Simulation summary

With transition-state theory on r²SCAN+rVV10 (no better than guessing on published processes), we obtain for the initial uptake of tricarbonyl(trimethylenemethane)ruthenium after the inhibitor acetic acid (100 Pa; a layer with a one-molecule gap in each cell wherever it stays) on Mo(110) (clean) vs. a-SiO₂ (4.1 OH nm⁻²) (precursor pressure of 10 Pa) (remark: this method missed its lab check on sticking probabilities; first steps on ideal surfaces, not a film's selectivity; one patch of a glass that a learned potential made; the reference surface relaxed to a lower form; the slab has a lower form; this approach missed its lab check on selectivity) a log10 uptake rate on Mo(110) minus log10 uptake rate on SiO₂ at 150 °C of 11.4.